[r²SCAN] a-InZnO (In:Zn = 1:1), In atom (bonded to 6 O; 3.77 Å from the defect) at an O vacancy (charge +2; the missing O was bonded to 2 In and 2 Zn; nearest metals In at 2.1 Å, In at 2.2 Å, Zn at 2.4 Å, Zn at 2.7 Å and Zn at 3.3 Å) (remark: not checked against measurements; a learned potential made the glass; without the cell's charged background, about 0.2 eV higher per unit of positive charge; with the core hole its sign may differ): initial-state In 1s binding-energy shift (relative to its element's mean in the defect-free film) = -0.25 eV, initial-state In 1s binding-energy shift (relative to the same atom without the defect) = 0.17 eV
[r²SCAN] amorphous InGaZnO4, In atom (bonded to 4 O; to 5 O without the defect; 2.41 Å from the defect) at an O vacancy (charge +2; the missing O was bonded to 3 In; nearest metals In at 2.1 Å, In at 2.2 Å, In at 2.4 Å, Ga at 3.2 Å and In at 3.3 Å) (remark: such values missed their lab check, which had only other elements; a learned potential made the glass): quadrupole coupling C_Q of ¹¹⁵In = 95 MHz, field-gradient asymmetry η = 0.81
[PBEsol ΔSCF on r2SCAN+rVV10 geometries] adsorbate-free Pt(111), C atom (in C2H5; bonded to 2 H and C, and to Pt of the surface; one of 2 alike) of reacted AlEt3 (split into C2H5Al (on Pt) and 2 × C2H5 (on Pt)), at a coverage of 0.94/nm² (remark: not checked against measurements; other products may be lower): core-level C 1s binding-energy shift (relative to C bonded to 2 H, C and Al in gaseous AlEt3, after adding the adsorbate-free surface's work function) = -0.29 eV
[BEEF-vdW on rescaled rev-vdW-DF2 geometries] layer of atomic N on the Mo(100) surface, 10.1 N atoms per nm² (remark: the same calculation in rev-vdW-DF2 missed its lab check on pure metals): mean adsorption energy per N atom (N taken from gaseous NH3 minus 3/2 H2, negative if exothermic) = -0.94 eV
[HSE06 on r2SCAN geometries] amorphous mixed oxide of indium, gallium and zinc in the atomic proportions 5:1:6, nearest metal to an H on metal at interstitial H (charge -1) (remark: such values missed their lab check, which had only other elements; a learned potential made the glass; some sites include a lasting rearrangement of the glass; most sites probably have a lower form): size of the quadrupole coupling C_Q of ¹¹⁵In (mean over 9 sites where that is In) = 215 MHz, size of the quadrupole coupling C_Q of ¹¹⁵In (lowest of 9 sites where that is In) = 172 MHz, size of the quadrupole coupling C_Q of ¹¹⁵In (highest of 9 sites where that is In) = 261 MHz, scatter (1σ) of the size of the quadrupole coupling C_Q of ¹¹⁵In (over 9 sites where that is In) = 31 MHz
[optB88-vdW//rev-vdW-DF2] Ir(CH2CHCHCH) on the (100) surface of iridium (remark: the same calculation in rev-vdW-DF2 missed its lab check): formation energy (against Ir(s), CH4(g) and H2(g)) = 3.15 eV
[TASK on r2SCAN geometries] heavily O-doped InN (P6₃mc) at a doping level of 8.9×10²⁰ cm⁻³ (2.78% of N replaced), without spin-orbit coupling, periodic arrangement of neutral dopant atoms, undoped bulk r2SCAN cell dimensions (remark: not checked against measurements): Fermi level above the conduction band edge (undoped host with as many electrons in rigid bands) = 1.530 eV, density of states at the Fermi level (undoped host with as many electrons in rigid bands) = 1.5e+21 per eV per cm³
[RPBE//r2SCAN+rVV10] bare GaSb(110), etch step *SbH2 + *SbH → *Sb + SbH3(g) (SbH3 forming from SbH2 and a neighbouring SbH; once the site has reacted with 3 HCl), 1.58 nm² cell (remark: not checked against measurements; a better way to the gas may need less; a higher saddle may lie on the way; includes a rearrangement after desorption; other bonds change too; the initial surface may have a lower form; the path doesn't form the gaseous product): overall barrier (largest rise from any state to a later one, desorption included) = 1.29 eV
[ωB97M(2) with measured sublimation enthalpies and rev-vdW-DF2's formation energy of the solid] reaction TaH3Cp2(g) + 6 SiH2I2(g) → TaSi2(s) + cyclo[CH(SiH3)CHCHCHCH](g) + 3 SiI4(g) + 5/3 CH3CCH(g) + 31/6 H2(g) (remark: the same calculation in ωB97M-V missed its lab check): reaction enthalpy at 298 K = 1.81 eV
[r2SCAN ΔSCF] zircon-type HfSiO4, P–P complex (P_Si–P_Si), charge 0, atom: P with 3 O at 1.57 to 1.59 Å and 1 Si at 2.31 Å, part of the defect (remark: such values missed their lab check, which had only other elements): core-level P 2p binding-energy shift (relative to P on Si's site at charge +1) = -2.52 eV, initial-state part of the P 2p shift (relative to P on Si's site at charge +1) = -2.19 eV, final-state (screening) part of the P 2p shift (relative to P on Si's site at charge +1) = -0.33 eV
[r2SCAN with a full core hole] amorphous In-Ga oxide (In:Ga = 2:1), O atom (neighbours Ga at 1.88 Å (which has 4 O), In at 2.13 Å (5 O), In at 2.23 Å (5 O), In at 2.53 Å (6 O); 1.82 Å from the defect) at an O vacancy (charge +2; the missing O was bonded to 1 In and 2 Ga; nearest metals Ga at 2.1 Å, Ga at 2.2 Å, In at 2.3 Å, Ga at 3.2 Å and In at 3.5 Å), 1 eV broadening, energy scale calibrated to ZnO's measured peak (remark: such values missed their lab check; a learned potential made the glass): onset of the O K-edge absorption (where the cross-section reaches 0.25 Mb) = 532.02 eV, centroid of the O K-edge absorption (over 528 to 548 eV) = 538.29 eV, peak energy of the O K-edge absorption (1st of 2 peaks) = 533.8 eV, peak energy of the O K-edge absorption (2nd of 2 peaks) = 537.8 eV
[r²SCAN] monoclinic HfO2 (P21/c, monoclinic), Si–Si complex (Si_Hf–Si_Hf), total spin moment of 1 μB in the +1 charge state and 0 μB in the 0 charge state (remark: from an extrapolated curve; such values missed their lab check): relaxation energy (charge +1, from the geometry of charge 0) = 1.05 eV, Huang Rhys factor (charge +1, from the geometry of charge 0) = 33